[MACE-MPA-0+D3(BJ) (machine-learned potential)] BiSbOS2 (space group Cmme), substitutional nitrogen on the sulfur site (N_S) (4-fold site), 1 in 12: ΔE_sub = 3.14 eV